DFT results

Task: estimate the hybrid DFT (HSE06) result for the (010) face of orthorhombic YPd$_6$Zn$_5$ in #65 (12.3 Å film).
Answer: work function 4.21 eV

Q: What does rev-vdW-DF2 give for neutral interstitial hydrogen in 1T-chromium ditelluride in #164 (27-atom cell)?
A: The density of states within about 0.4 eV of the Fermi level is 0.504 states/eV per atom, the spin polarisation near the Fermi level is 45.62 % and the largest spin moment on one atom is 2.691 μB.

Q: What does DFT (r2SCAN) give for monoclinic HfTi$_2$SiO$_8$ in #3?
A: The lattice constant a is 4.525 Å, the lattice constant b is 5.428 Å and the lattice constant c is 4.883 Å.

Q: What does PBEsol+SOC give for Mn substituting for Ir in CeIrIn5 in P4/mmm (1 in 4) (remark: doubtful)?
A: The net spin moment of the cell is 5.206 μB.

Task: estimate the hybrid DFT (HSE06) result for a neutral tellurium-on-zinc antisite defect (next to 2 Se and 2 Te) in orthorhombic ordered ZnS$_{0.25}$Se$_{0.25}$Te$_{0.5}$ in #25 (32-atom cell, from the pure elements).
Answer: formation energy 3.73 eV

Task: estimate the hybrid DFT (HSE06) result for an aluminum atom occupying a zinc lattice site in monoclinic Ti$_5$ZnGa$_2$ in #12 (1 in 4).
Answer: density of states within about 0.4 eV of the Fermi level 0.656 states/eV per atom

Q: What does MS-B86bl give for monoclinic Ca$_2$Ag$_7$Al$_3$ in #10?
A: The density of states within about 0.4 eV of the Fermi level is 0.395 states/eV per atom.

Task: estimate the DFT (PBEsol) result for a chlorine atom occupying a selenium lattice site (site 4 of 10) in triclinic Nb$_3$Se$_5$ in #1 (1 in 30).
Answer: substitution energy 0.45 eV

Task: estimate the SevenNet-0 (machine-learned potential) result for rhombohedral RbRuF$_6$ (rubidium hexafluororuthenate(V)) in #166.
Answer: volume 17.6 Å³/atom

Q: What does PET-MAD-S 1.6 (machine-learned potential) give for the (001) face of orthorhombic IrPTe in #61 (6.1 Å film)?
A: The surface energy is 0.73 J/m2.

Q: What does MACE-MPA-0 (machine-learned potential) give for tetragonal ordered Cs$_{0.5}$Rb$_{0.5}$CdSb in #99?
A: The elastic constant C44 is 7.17 GPa, the Poisson's ratio (Hill average) is 0.285, the longitudinal speed of sound in a polycrystal is 2.374 km/s, the transverse speed of sound in a polycrystal is 1.302 km/s and the elastic Debye temperature is 129.4 K.

Task: estimate the hybrid DFT (HSE06) result for monoclinic ordered Mg$_{0.8}$Zn$_{0.2}$S$_{0.8}$Se$_{0.2}$ in #8.
Answer: theoretical band gap 3.33 eV

Task: estimate the PET-OMat-S (machine-learned potential) result for the (11$\bar{2}$0) face of hexagonal Sc$_2$SbTe in #194 (4.1 Å film).
Answer: surface energy 0.55 J/m2

Q: What does DFT (PBEsol) give for a neutral Cu vacancy in Sc3CuO in Cmcm (30-atom cell, from the pure elements)?
A: The formation energy is 1.36 eV.

Q: What does r²SCAN+rVV10 give for trigonal ZrMoS$_4$ in #164?
A: The lattice constant a is 3.365 Å and the lattice constant c is 24.76 Å.

Task: estimate the DFT (PBEsol) result for Ni substituting for Co in U2Co3Si in P63/mmc (16.7% Ni) (remark: doubtful).
Answer: net spin moment of the cell 0.000 μB and largest spin moment on one atom 0.000 μB